Q: What does r²SCAN+rVV10 with HSE06 band edges give for Ba3Nb2O8(01-12) [R-3m] on a Si(100) [Fd-3m] substrate, coincidence cell 2?
A: The valence offset (film less substrate) is -2.84 eV and the conduction offset (film less substrate) is 2.24 eV.

Task: estimate the DFT-r2SCAN result for Y3Pa4C10 (space group I4/mmm, No. 139).
Answer: volume 15 Å³/atom

Task: estimate the r²SCAN+rVV10 result for the W(110) [Im-3m]/ZrO2(100) [P42/nmc] interface (remark: this method failed a lab check: work of separation).
Answer: work of separation 1.96 J/m²

Q: What does r²SCAN+rVV10 give for the CaCl2(010) [Pnnm]/MoS2(0001) [P63/mmc] interface, coincidence cell 2?
A: The work of separation is 0.155 J/m², the shortest distance across is 3.29 Å and the interface dipole is 0.177 eV.

Q: What does r²SCAN+rVV10 give for the CaS(100) [Fm-3m]/BeS(110) [F-43m] interface?
A: The work of separation is 0.286 J/m², the shortest distance across is 2.18 Å and the interface dipole is -0.757 eV.

Task: estimate the r²SCAN+rVV10 result for W(110) on Mo2N(001) (anti-anatase structure).
Answer: work of separation 4.53 J/m², work of adhesion (at most twice the metal's surface energy) 4.53 J/m², contact angle 80.9 degrees and spacing 2.19 Å

Q: What does r²SCAN+rVV10 with HSE06 band edges give for TiIr3(110) [Pm-3m]/AlN(11-20) [P63mc] (remark: this method failed a lab check: a barrier's change between two metals on one substrate)?
A: The electron barrier is 3.03 eV and the hole barrier is 2.61 eV.

Task: estimate the r²SCAN+rVV10 result for Fm-3m LiCl(100) on Pnma TcP3(100).
Answer: work of separation 0.200 J/m², shortest distance across 2.69 Å and interface dipole -0.650 eV